1. polar orthorhombic (Pca21) HfO2 with Ba on 3.12% of the cation sites and W on 3.12% of the cation sites, stress-free, one quasi-random Hf30BaWO64 cell, uniform polarization reversal with oxygen crossing the cation planes, through Pbcm: DFT-LDA (remark: the same calculation in r2SCAN+rVV10 missed its lab check; real films switch at far lower fields) intrinsic coercive field from the maximum slope of the switching path, forward 17.6 MV/cm, intrinsic E_c from the steepest slope of the path (backward) 20.9 MV/cm
2. an N vacancy with added 2 H near the interface of Si3N4 on the polar faces of GaN, 1.4 Å into the amorphous Si3N4 from interface 2, the N face, (000-1), of GaN against Si3N4: HSE06 hybrid DFT (remark: one site in one model; the passivant doesn't stay bonded at the defect; not checked against measurements) binding energy relative to 2 free H atoms (positive if bound), Fermi level at the VBM of GaN 9.43 eV, energy to remove 2 H atoms to the free-atom limit, Fermi level at the GaN midgap 6.22 eV
3. aniline adsorbed on hydroxylated monoclinic ZrO2(001), with 7.5 bridging OH per nm², coverage 0.93 per nm², intact: r2SCAN+rVV10 Bader charge on the adsorbate (net, positive for electron loss) 0.06 e, vacuum energy level shift on adsorption -0.54 eV
4. wurtzite GaN (P63mc), Be on Ga's site next to Si on Ga's site, charge 0: r2SCAN meta-GGA Bader charge of one N atom 1.0 Å from the defect center -1.96 e, Bader charge of one N atom 2.0 Å from the defect center -1.74 e, mean Bader charge per atom for 2 N atoms lying 2.4 Å from the defect center -1.86 e, mean Bader charge per atom for 4 Ga atoms lying 2.7 Å from the defect center 1.61 e, mean Bader charge per atom for 2 N atoms lying 2.9 Å from the defect center -1.74 e, Bader charge of one N atom 3.3 Å from the defect center -1.85 e
5. rutile titanium dioxide (No. 136), ruthenium incorporated on the titanium sublattice (Ru_{Ti}), charge 0, spin 1, about D2h symmetry, nucleus: Ru with 6 O at 1.94 to 2.00 Å, part of the defect and with the most spin: PBEsol on HSE06 geometries (remark: transition-metal guests' couplings missed their lab check; the orbital term is left out, and may be large) isotropic hyperfine coupling constant a_iso for ruthenium-101 48.1 MHz, axial component b of the ¹⁰¹Ru hyperfine tensor (A∥ = A_iso + 2b) -15.2 MHz
6. wurtzite ZnO (P63mc), Re on Zn's site, net spin 2 μB at charge +3 and 3 μB at charge +2: DD-r2SCAN (remark: such barriers missed their lab check, and real ones can be far lower) classical hole capture barrier at charge +2 from the configuration coordinate diagram 0.21 eV
7. Zn_Hf near the a-HfO2/a-In3GaZn2O8 interface, 2.5 Å into the amorphous HfO2 from interface 2, at a site bonded to 7 O: HISS (remark: one site in one model; includes a wider rearrangement of the stack; involves a charge at which the stack's own anions bond to each other; the same calculation in HSE06 missed its lab check) trap energy E_T − E_V for the 0/-2 transition, with respect to the a-In3GaZn2O8 valence band 2.10 eV
8. interstitial O near the interface of HfO2/SiO2 on Si(001), 0.1 Å into the amorphous SiO2 from interface 2, the first interface of SiO2 with HfO2, bonded to 1 Hf + 1 O + 1 Si at charge 0, bonded to 1 Hf + 1 Si at charge -2, Fermi level at the VBM of Si, against O2 molecules: HSE06 hybrid DFT (remark: one site in one model; the defect moves or rebonds away from this site; its depth differs with its charge; not checked against measurements) ΔE_f, charge state -2 -1.91 eV
9. rhombohedral lanthanum aluminate (No. 167), strontium–hydrogen defect pair (Sr_{La}–H_{i}), charge 0, C1 symmetry, local vibrational mode: the 2nd highest of 3, a bend or wag of H across its bond to O: RPBE at r2SCAN's lattice harmonic vibrational frequency 1123 cm⁻¹
10. AlAs (F-43m) with 6.25% of the As atoms replaced by O (1.4×10²¹ cm⁻³), periodic array of neutral dopants, at the undoped r2SCAN lattice, site symmetry 3m, no spin-orbit coupling: HSE06 on r2SCAN geometries (remark: not checked against measurements; other states lie between the host-like edges) computed doping-induced change in the separation of the host-like conduction and valence band edges 0.164 eV, computed bandgap from the top of the filled bands to the bottom of the empty bands in the doped cell, on the sampled k-mesh 0.295 eV
11. polar orthorhombic hafnium oxide (No. 29), fluorine–yttrium defect pair (F_{O}–Y_{Hf}), in its lowest form at each charge: r2SCAN meta-GGA (remark: not checked against measurements) P_min (q = 0), lowest principal value of the elastic dipole tensor P_ij (P > 0 for expansion) 6.5 eV, median of the three elastic dipole tensor eigenvalues for the defect with charge 0 (positive when the crystal tends to expand) 8.8 eV, largest eigenvalue of the defect force-dipole tensor at charge 0 (positive when the defect expands the lattice) 12.9 eV
12. bare cubic TaN(100), distorted, In atom (bonded to 3 C, and to N of the surface) of intact adsorbed InMe3, coverage 0.65 per nm²: r2SCAN on r2SCAN+rVV10 geometries (remark: the thin slab distorts; the surface is metastable, as it has a lower form; at best metastable, as a reacted form is lower) ground-state QTAIM charge of In 1.25 e, Bader charge on In in the core-hole state, including the charge of the hole 1.55 e, adsorbate Bader electron gain in the core-hole state (overstates charge transfer) 0.51
13. amorphous gallium-zinc oxide (5:1 Ga:Zn), Ga atom (bonded to 4 O; 3.94 Å from the defect) (the lower in shift of 2 such) at an O vacancy (charge +2; the missing O was bonded to 3 Ga; nearest metals Ga at 2.1 Å, Ga at 2.6 Å, Ga at 2.7 Å, Ga at 2.9 Å and Ga at 3.8 Å): r2SCAN meta-GGA (remark: not checked against measurements; a learned potential made the glass; includes a lasting rearrangement of the glass; without the cell's charged background, about 0.2 eV higher per unit of positive charge; with the core hole its sign may differ) ΔE_B(Ga 1s, initial state) with respect to the pristine-film Ga average 0.43 eV, initial-state Ga 1s core-level shift (CLS) from the same atom's binding energy in the pristine structure 0.36 eV
14. α-cristobalite SiO2(101) with 4.9 single silanols per nm², band of the bend of OH bonded to Si (mixed with the bend of OH bonded to Mo; Mo-O stretch of O bonded to Mo; the higher in wavenumber of 2 such; one mode per cell) at the reacting site after the step O-MoOCl3* + H2O → O-MoOCl2(OH)* + HCl (earlier: MoOCl4 binds at O-H and loses Cl as HCl), 1.6 nm² cell: DFT (PBEsol) (remark: not checked against measurements; the product may have lower forms) IR band intensity per simulation cell (electric field along the surface normal) 200 km/mol
15. rock-salt magnesium oxide, copper incorporated on the magnesium sublattice (Cu_{Mg}), charge 0, spin 1/2, about D4h symmetry: PBEsol on HSE06 geometries net unpaired spin on all copper atoms combined 0.60 electrons, net unpaired spin on all magnesium atoms combined 0.01 electrons, net unpaired spin on all oxygen atoms combined 0.38 electrons
16. ZB gallium arsenide, silicon–vacancy defect pair (Si_{Ga}–V_{As}), charge +1, spin 1/2, about Cs symmetry: DD-PBE0 on HSE06 geometries (remark: this charge is never the stable one) net unpaired spin on all arsenic atoms combined 0.35 electrons, net unpaired spin on all gallium atoms combined 0.26 electrons, net unpaired spin on all silicon atoms combined 0.39 electrons